DFT results

PbCl4 (C2/c) by r2SCAN+rVV10 => formation energy per atom -0.85 eV/atom
Ba2CdZn (Fm-3m, no. 225) by r2SCAN+rVV10 => formation energy per atom -0.24 eV/atom
BiSbTe (P4/nmm, no. 129) by r2SCAN+rVV10 => formation energy per atom -0.08 eV/atom
Li4RhH4 (I4/m) by r2SCAN => formation energy per atom -0.46 eV/atom
Fe2Ge (Pbcm, no. 57) by r2SCAN => formation energy per atom 0.09 eV/atom
Cu2MnHfS4 (Pm, no. 6) by r2SCAN+rVV10 => formation energy per atom -1.03 eV/atom
SrZnGeS4 (I-4, no. 82) by PBEsol => formation energy per atom -1.03 eV/atom
TaZnAl2 (I4/mmm, no. 139) by r2SCAN => formation energy per atom -0.22 eV/atom
KNa2In2As3 (P-4m2, no. 115) by r2SCAN => formation energy per atom -0.47 eV/atom
La2CF (Fd-3m) by r2SCAN => formation energy per atom -1.67 eV/atom
Pd3Sb (Cmcm) by r2SCAN => formation energy per atom -0.40 eV/atom
α-NaAlO2 by r2SCAN => formation energy per atom -2.76 eV/atom; vs lab value: NaAlO2 (Pna21): formation enthalpy = -1136 kJ/mol (298 K)
CaYSi4 (P-3m1, no. 164) by r2SCAN => formation energy per atom -0.45 eV/atom
Ba2GeS4 (Pnma, no. 62) by r2SCAN+rVV10 => formation energy per atom -1.72 eV/atom
WN2H (P3m1, no. 156) by r2SCAN => formation energy per atom -0.34 eV/atom
Li2InSn4 (P4/mbm, no. 127) by r2SCAN => formation energy per atom -0.16 eV/atom
ThRu4P12 (Im-3) by r2SCAN => formation energy per atom -0.78 eV/atom
zircon-type YPO4 by r2SCAN+D4 => formation energy per atom -3.35 eV/atom
BaHfAlP3 (Cmcm, no. 63) by r2SCAN+rVV10 => formation energy per atom -1.16 eV/atom
O3-LiVO2 by r2SCAN+U => formation energy per atom -2.48 eV/atom
Li2Ga2Al (R-3m, no. 166) by r2SCAN => formation energy per atom -0.20 eV/atom
NaSr3Mg4Rh2 (Pm, no. 6) by r2SCAN => formation energy per atom -0.23 eV/atom
Ag3Tl7 (P6_3mc, no. 186) by r2SCAN => formation energy per atom 0.09 eV/atom
Na8PdBi7Sb2 (P4/mmm, no. 123) by r2SCAN => formation energy per atom -0.36 eV/atom
TlSiP (P-3m1) by optB86b-vdW => formation energy per atom -0.08 eV/atom
AgBiTi2O6 (Cm, no. 8) by r2SCAN => formation energy per atom -2.32 eV/atom
CaTe2Br (Cmcm) by LDA => formation energy per atom -1.16 eV/atom
HfAl6 (Cmmm, no. 65) by r2SCAN => formation energy per atom -0.23 eV/atom
Hg2ZnTe2I2 (P1, no. 1) by r2SCAN+rVV10 => formation energy per atom -0.34 eV/atom
Pb2SiO4 (C2, no. 5) by r2SCAN => formation energy per atom -2.00 eV/atom; vs lab value: Pb2SiO4 (phase not stated): formation enthalpy = -329.3 kcal/mol (298 K)
ZrOSe (P4/nmm) by r2SCAN+rVV10 => formation energy per atom -2.67 eV/atom
TaVO5 (Pnma, no. 62) by r2SCAN => formation energy per atom -2.83 eV/atom